formula	symmetry	method	remark	ΔE_mix vs. R-3m Cs3Na3As2 and R-3m Rb3Na3As2 [meV per atom]
rhombohedral As2CsNa3Rb2	No. 166	SevenNet-l3i5 (machine-learned potential)	doubtful: the cell and its end members may not have kept one structure	-9.710